First-principles data

compound & system & method & remark & infrared intensity per cell for polarization perpendicular to the surface [km/mol] \\
\hline
a-SiO2 surface at a coverage of 4.1 OH/nm² & band of the Si-O stretch of OH bonded to Si (one mode per cell) at the reacting site after the step O-H* + (O)2Hf(NEtMe)2* → (O)3Hf(NEtMe)* + HNEtMe (earlier: Hf(NEtMe)4 binds at O-H and loses NEtMe as HNEtMe, then the grafted group loses NEtMe as HNEtMe to another O-H), 1.5 nm² cell & rev-vdW-DF2 & not checked against measurements; one small patch, and a learned potential made the glass; the product may have lower forms & 11 \\